According to r2SCAN, Sc3Pt2Ga4 (space group C2/m) has a density of states at the Fermi energy of 0.29 per eV per atom.

According to r2SCAN, ScIn$_{3}$S$_{6}$ (space group #146) has a mean Sc Bader volume of 10.3 Å^3, a mean In Bader volume of 15.6 Å^3 and a mean S Bader volume of 27.2 Å^3.

At the HSE06 level, Cs$_{3}$Tl$_{3}$PbBr$_{8}$ (space group #166) shows a calculated direct gap E$_{g}$^dir of 4.04 eV, a calculated band gap including spin-orbit coupling of 3.62 eV and a calculated E$_{g}$^dir (with SOC) of 3.68 eV.

According to r²SCAN+U, Ba2CuRuO6 (space group I4/mmm) has an average volume per atom of 13 Å³ per atom.

According to r²SCAN+rVV10, monoclinic BiHgBr5 (space group C2/c) has an E$_{form}$ of -0.6 eV per atom.

According to r2SCAN, TiNi$_{5}$Zn$_{2}$ (space group #139) has a perceptual lightness L* of 84, an a* (CIELAB colour) of 2, a b* (CIELAB color) of 1 and a C* value in CIELAB color space of 2.

According to r2SCAN, Ni3Cu (space group P4/mmm) has a bulk modulus K of 205 GPa.

At the HSE06 level, Ruddlesden-Popper Ca$_{2}$MnO$_{4}$ (space group #142) shows a calculated energy band gap of 2.7 eV.

At the r2SCAN level, Ba$_{5}$ZnIn$_{2}$ (space group #55) shows a density of states at the Fermi energy of 0.56 per eV per atom.

According to HSE06, SrAg$_{2}$NiCl$_{8}$ (space group #10) has a calculated energy band gap of 0.0 eV.

At the r2SCAN level, TiMo$_{3}$ (space group #71) shows an elastic constant C$_{44}$ of 127 GPa, an elastic constant C$_{55}$ of 64.9 GPa and an elastic constant C$_{66}$ of 69.6 GPa.

According to r2SCAN, MgZrIn (space group #194) has an elastic constant C$_{11}$ of 156 GPa, an elastic constant C$_{12}$ of 50.3 GPa, an elastic constant C$_{13}$ of 41.4 GPa, an elastic constant C$_{33}$ of 164 GPa and an elastic constant C$_{44}$ of 68.5 GPa.

At the r2SCAN level, RhIr3Ge4 (space group Pm) shows a calculated energy band gap of 0.0 eV.

According to r2SCAN, MnInZrSe3 (space group Cmcm) has a logarithmic volume derivative of the magnetic moment of 0.11 and an incompressibility K of 28.9 GPa.

At the r²SCAN+rVV10 level, Cs$_{2}$NaScBi$_{2}$ (space group #72) shows a Bi 6p PDOS per atom integrated over occupied states of 4.5 and a Bi 6p-band center vs. VBM (occupied states) of -1.14 eV.

According to r2SCAN, BaSi$_{6}$N$_{8}$ (space group #44) has a mean Bader effective charge Q$_{B}$ of Ba of 1.58 e, a mean Bader effective charge Q$_{B}$ of Si of 2.92 e and a mean Bader effective charge Q$_{B}$ of N of -2.39 e.